DFT results

We ran DFT-r2SCAN on tetragonal MoPtTa₂ [P4/mmm, tetragonal] and found that its imaginary part of the dielectric constant due to interband transitions at 3 eV is 19 and its imaginary part of the dielectric constant due to interband transitions at 5 eV is 12.

We ran DFT-r2SCAN on tetragonal Ba₂GePdRh [P4/nmm, tetragonal] and found that its zz component of the Rh electric-field-gradient tensor in its principal axis system is -2.08 ×10²¹ V/m², its Rh quadrupolar asymmetry parameter ηQ is 0.00, its zz component of the Pd electric-field-gradient tensor in its principal axis system is 1.76 ×10²¹ V/m², its Pd quadrupolar asymmetry parameter ηQ is 0.00, its magnitude of the Pd quadrupole coupling constant is 28.1 MHz and its max. NQR freq. (Pd) is 8.44 MHz.